{"formula": "cubic ScAl", "sg": "Pm-3m, No. 221", "case": "vacancy–oxygen defect pair (Va_Sc–O_i)", "xc": "GGA-PBEsol", "remark": "not checked against measurements", "defect formation energy relative to the lowest-energy O site at the Sc-rich limit where a native defect becomes spontaneous [eV]": 1.30, "defect formation energy relative to the lowest-energy O site at the Al-rich limit where a native defect becomes spontaneous [eV]": 0.34, "relative formation energy of O (most stable site = 0) at chemical potentials midway between the two limits [eV]": 0.82}